Computed values

Calculations on an O atom (bonded to 1 In and 3 Zn; 3.29 Å from the defect) at interstitial H (charge -1; as a hydroxyl; nearest metals In at 2.6 Å, In at 2.6 Å, In at 2.6 Å, Ga at 2.7 Å and Zn at 2.9 Å) in amorphous In-Ga-Zn oxide (In:Ga:Zn = 5:1:6) with r²SCAN (remark: not checked against measurements; a learned potential made the glass; it may ionize in a larger cell; metals trap two of the electrons, and in HSE06 such forms are almost never as stable as charge +1; includes a lasting rearrangement of the glass; without the cell's charged background, about 0.2 eV higher per unit of positive charge; with the core hole its sign may differ) yield an initial-state O 1s binding-energy shift (relative to its element's mean in the defect-free film) of 0.38 eV and an initial-state O 1s binding-energy shift (relative to the same atom without the defect) of 0.20 eV. Calculations on an O atom (bonded to 3 Ga and 1 Zn; 3.19 Å from the defect) at interstitial H (charge -1; as H on metal; nearest metals Ga at 1.6 Å, Ga at 2.3 Å, Ga at 2.6 Å, Ga at 3.0 Å and Ga at 3.2 Å) in a-GaZnO (Ga:Zn = 5:1) with r²SCAN (remark: not checked against measurements; a learned potential made the glass; usually not the lowest form at this charge; without the cell's charged background, about 0.2 eV higher per unit of positive charge; with the core hole its sign may differ) yield an initial-state O 1s binding-energy shift (relative to its element's mean in the defect-free film) of -0.04 eV and an initial-state O 1s binding-energy shift (relative to the same atom without the defect) of 0.08 eV. With r²SCAN, we obtain for an O atom (bonded to 4 In; 2.94 Å from the defect) at an O vacancy holding one H (charge +1; as H on metal; the missing O was bonded to 4 In; nearest metals In at 2.0 Å, In at 2.3 Å, In at 2.5 Å, In at 2.9 Å and Zn at 3.4 Å) in a-InZnO (In:Zn = 5:1) (remark: not checked against measurements; a learned potential made the glass; without the cell's charged background, about 0.2 eV higher per unit of positive charge; with the core hole its sign may differ) an initial-state O 1s binding-energy shift (relative to its element's mean in the defect-free film) of 0.56 eV and an initial-state O 1s binding-energy shift (relative to the same atom without the defect) of 0.04 eV. With r²SCAN, we obtain for an O atom (bonded to 4 Zn; 3.32 Å from the defect) at an O vacancy with one H 2.8 Å away (charge -1; as H on metal; the missing O was bonded to 3 Ga; the metals nearest to the vacant site are Ga at 1.5 Å, Ga at 1.6 Å, Ga at 2.5 Å, Zn at 3.3 Å and Zn at 3.7 Å) in a-GaZnO (Ga:Zn = 1:2) (remark: not checked against measurements; a learned potential made the glass; metals trap two of the electrons, and in HSE06 such forms are almost never as stable as charge +1; without the cell's charged background, about 0.2 eV higher per unit of positive charge; with the core hole its sign may differ) an initial-state O 1s binding-energy shift (relative to its element's mean in the defect-free film) of -0.18 eV and an initial-state O 1s binding-energy shift (relative to the same atom without the defect) of -0.23 eV. With r²SCAN, we obtain for an O atom (bonded to 2 In and 1 Ga; 2.61 Å from the defect) at an O vacancy (charge +2; the missing O was bonded to 2 Ga and 1 Zn; nearest metals Ga at 2.0 Å, Zn at 2.2 Å, Ga at 2.2 Å, Ga at 2.9 Å and Ga at 2.9 Å) in amorphous multicomponent oxide with In, Ga and Zn cations in a mole ratio of 1:3:2 (remark: not checked against measurements; a learned potential made the glass; without the cell's charged background, about 0.2 eV higher per unit of positive charge; with the core hole its sign may differ) an initial-state O 1s binding-energy shift (relative to its element's mean in the defect-free film) of 0.16 eV and an initial-state O 1s binding-energy shift (relative to the same atom without the defect) of 0.34 eV. Calculations on an O atom (bonded to 4 Zn; 3.32 Å from the defect) at interstitial H (charge -1; as a hydroxyl; nearest metals Zn at 2.3 Å, Zn at 2.4 Å, In at 2.8 Å, Zn at 3.0 Å and In at 3.0 Å) in amorphous In-Zn oxide (In:Zn = 1:2) with r²SCAN (remark: not checked against measurements; a learned potential made the glass; it may ionize in a larger cell; metals trap two of the electrons, and in HSE06 such forms are almost never as stable as charge +1; without the cell's charged background, about 0.2 eV higher per unit of positive charge; with the core hole its sign may differ) yield an initial-state O 1s binding-energy shift (relative to its element's mean in the defect-free film) of -0.10 eV and an initial-state O 1s binding-energy shift (relative to the same atom without the defect) of 0.19 eV. Calculations on an O atom (bonded to 2 In and 1 Ga; 3.58 Å from the defect) at interstitial H (charge +1; as a hydroxyl; nearest metals In at 2.5 Å, Zn at 2.5 Å, Zn at 2.8 Å, In at 2.9 Å and In at 3.0 Å) in amorphous multicomponent oxide with In, Ga and Zn cations in a mole ratio of 3:2:1 with r²SCAN (remark: not checked against measurements; a learned potential made the glass; without the cell's charged background, about 0.2 eV higher per unit of positive charge; with the core hole its sign may differ) yield an initial-state O 1s binding-energy shift (relative to its element's mean in the defect-free film) of -0.60 eV and an initial-state O 1s binding-energy shift (relative to the same atom without the defect) of -0.18 eV. Calculations on an O atom (bonded to 2 In, 1 Ga and 1 Zn; 3.33 Å from the defect) at interstitial H (charge +1; as a hydroxyl; nearest metals Zn at 2.4 Å, In at 2.5 Å, Zn at 2.7 Å, In at 2.8 Å and Ga at 2.8 Å) in amorphous multicomponent oxide with In, Ga and Zn cations in a mole ratio of 3:1:2 with r²SCAN (remark: not checked against measurements; a learned potential made the glass; without the cell's charged background, about 0.2 eV higher per unit of positive charge; with the core hole its sign may differ) yield an initial-state O 1s binding-energy shift (relative to its element's mean in the defect-free film) of -0.20 eV and an initial-state O 1s binding-energy shift (relative to the same atom without the defect) of 0.02 eV. With r²SCAN, we obtain for an O atom (bonded to 4 In; to 3 In without the defect; 2.45 Å from the defect) at an O vacancy holding one H (charge +1; as H on metal; the missing O was bonded to 3 In and 1 Zn; nearest metals In at 1.9 Å, In at 2.3 Å, In at 2.3 Å, Zn at 2.7 Å and In at 3.3 Å) in a-InZnO (In:Zn = 2:1) (remark: not checked against measurements; a learned potential made the glass; without the cell's charged background, about 0.2 eV higher per unit of positive charge; with the core hole its sign may differ) an initial-state O 1s binding-energy shift (relative to its element's mean in the defect-free film) of 0.26 eV and an initial-state O 1s binding-energy shift (relative to the same atom without the defect) of 0.25 eV. Calculations on an O atom (bonded to 2 In and 2 Zn; 3.15 Å from the defect) at an O vacancy holding one H (charge -1; as H on metal; the missing O was bonded to 3 In and 1 Zn; nearest metals In at 2.0 Å, In at 2.0 Å, Zn at 2.3 Å, In at 2.7 Å and Zn at 3.2 Å) in amorphous In-Ga-Zn oxide (In:Ga:Zn = 4:2:3) with r²SCAN (remark: not checked against measurements; a learned potential made the glass; it may ionize in a larger cell; metals trap two of the electrons, and in HSE06 such forms are almost never as stable as charge +1; without the cell's charged background, about 0.2 eV higher per unit of positive charge; with the core hole its sign may differ) yield an initial-state O 1s binding-energy shift (relative to its element's mean in the defect-free film) of 0.32 eV and an initial-state O 1s binding-energy shift (relative to the same atom without the defect) of 0.07 eV. With r²SCAN, we obtain for an O atom (of a hydroxyl; neighbours Zn at 2.00 Å (which has 4 O), Zn at 2.05 Å (3 O), Zn at 2.05 Å (6 O); H at 0.980 Å; 0.98 Å from the defect) at interstitial H (charge -1; as a hydroxyl; nearest metals Zn at 2.5 Å, Zn at 2.5 Å, Zn at 2.7 Å, Ga at 2.8 Å and In at 3.1 Å) in amorphous In-Ga-Zn oxide (In:Ga:Zn = 1:1:2) (remark: not checked against measurements; a learned potential made the glass; it may ionize in a larger cell; metals trap two of the electrons, and in HSE06 such forms are almost never as stable as charge +1; includes a lasting rearrangement of the glass; without the cell's charged background, about 0.2 eV higher per unit of positive charge; with the core hole its sign may differ) an initial-state O 1s binding-energy shift (relative to its element's mean in the defect-free film) of 0.20 eV and an initial-state O 1s binding-energy shift (relative to the same atom without the defect) of 1.10 eV. With r²SCAN, we obtain for an O atom (bonded to 2 In and 2 Zn; 3.57 Å from the defect) at an O vacancy (charge 0; the missing O was bonded to 3 In; nearest metals In at 1.9 Å, In at 2.0 Å, In at 2.6 Å, Ga at 2.7 Å and Ga at 3.2 Å) in amorphous In-Ga-Zn oxide (In:Ga:Zn = 2:1:3) (remark: not checked against measurements; a learned potential made the glass; with the core hole its sign may differ) an initial-state O 1s binding-energy shift (relative to its element's mean in the defect-free film) of -0.34 eV and an initial-state O 1s binding-energy shift (relative to the same atom without the defect) of -0.12 eV. With r²SCAN, we obtain for an O atom (bonded to 4 Zn; 3.90 Å from the defect) at interstitial H (charge +1; as a hydroxyl; nearest metals Zn at 2.4 Å, Zn at 2.4 Å, Zn at 2.6 Å, Zn at 2.6 Å and In at 2.7 Å) in amorphous In-Zn oxide (In:Zn = 1:5) (remark: not checked against measurements; a learned potential made the glass; without the cell's charged background, about 0.2 eV higher per unit of positive charge; with the core hole its sign may differ) an initial-state O 1s binding-energy shift (relative to its element's mean in the defect-free film) of -0.02 eV and an initial-state O 1s binding-energy shift (relative to the same atom without the defect) of 0.12 eV. Calculations on an O atom (bonded to 3 Ga; 2.85 Å from the defect) at an O vacancy (charge 0; the missing O was bonded to 2 Ga and 1 Zn; nearest metals Zn at 1.3 Å, Ga at 1.5 Å, Ga at 2.9 Å, Ga at 3.2 Å and Ga at 3.3 Å) in amorphous multicomponent oxide with In, Ga and Zn cations in a mole ratio of 1:4:1 with r²SCAN (remark: not checked against measurements; a learned potential made the glass; with the core hole its sign may differ) yield an initial-state O 1s binding-energy shift (relative to its element's mean in the defect-free film) of 0.24 eV and an initial-state O 1s binding-energy shift (relative to the same atom without the defect) of 0.12 eV. Calculations on an O atom (bonded to 3 In and 1 Ga; to 2 In and 1 Ga without the defect; 3.36 Å from the defect) at an O vacancy (charge +2; the missing O was bonded to 4 In; nearest metals In at 2.3 Å, In at 2.3 Å, In at 2.5 Å, In at 2.7 Å and Ga at 3.8 Å) in amorphous In-Ga oxide (In:Ga = 2:1) with r²SCAN (remark: not checked against measurements; a learned potential made the glass; without the cell's charged background, about 0.2 eV higher per unit of positive charge; with the core hole its sign may differ) yield an initial-state O 1s binding-energy shift (relative to its element's mean in the defect-free film) of 0.84 eV and an initial-state O 1s binding-energy shift (relative to the same atom without the defect) of 0.76 eV. Calculations on an O atom (bonded to 1 In, 1 Ga and 1 Zn; 3.56 Å from the defect) at an O vacancy with one H 2.1 Å away (charge -1; as H on metal; the missing O was bonded to 2 In, 1 Ga and 1 Zn; the metals nearest to the vacant site are In at 1.3 Å, In at 2.1 Å, Ga at 2.3 Å, Zn at 2.7 Å and Ga at 3.4 Å) in amorphous InGaZnO₄ generated with a cooling rate of 3 K/ps with r²SCAN (remark: not checked against measurements; a learned potential made the glass; metals trap two of the electrons, and in HSE06 such forms are almost never as stable as charge +1; without the cell's charged background, about 0.2 eV higher per unit of positive charge; with the core hole its sign may differ) yield an initial-state O 1s binding-energy shift (relative to its element's mean in the defect-free film) of -0.32 eV and an initial-state O 1s binding-energy shift (relative to the same atom without the defect) of -0.08 eV.